DFT results

* Ag2MnSbS4 [Pmn21], 121Sb Mössbauer spectrum: r²SCAN Sb Mössbauer shift δ (w.r.t. InSb) -4.12 mm/s, electric quadrupole interaction parameter eQV_zz for antimony 2.08 mm/s, electric field gradient V_zz at Sb -4.75 ×10²¹ V/m², η of the EFG at Sb 0.05
* Sc5IrAg4 [P4/mmm]: r²SCAN elastic stiffness constant C11 119 GPa, elastic stiffness constant C12 96.6 GPa, elastic stiffness constant C13 86.5 GPa, elastic stiffness constant C33 126 GPa, elastic stiffness constant C44 53.2 GPa, elastic stiffness constant C66 43.8 GPa
* SrP6N12H4 [Fmm2]: r²SCAN elastic stiffness constant C44 48.1 GPa, elastic stiffness constant C55 91.6 GPa, elastic stiffness constant C66 51.4 GPa
* Tb2Ni2Zn [Immm]: r²SCAN L* (CIELAB colour) 79, a* coordinate in CIELAB color space 0.00, b* -1, C* (CIELAB color) 1
* VMn2Co3 [Cmmm]: r²SCAN atomic volume 11.9 Å³ per atom
* MgSe2O6F2 [P-3]: r²SCAN+rVV10 average Bader volume per Mg atom 4.6 Å^3, average Bader volume per Se atom 8.3 Å^3, average Bader volume per O atom 16.2 Å^3, average Bader volume per F atom 15.7 Å^3
* MgZn2O3 [Imm2]: r²SCAN + SOC valence-band spin splitting 1 meV, valence-band spin-splitting constant 0.07 eV Å, conduction-band spin splitting Δ_c 0.00 meV
* ZrHg [P4/mmm]: r²SCAN ⟨q_Bader⟩(Zr) 1.24 e, ⟨q_Bader⟩(Hg) -1.24 e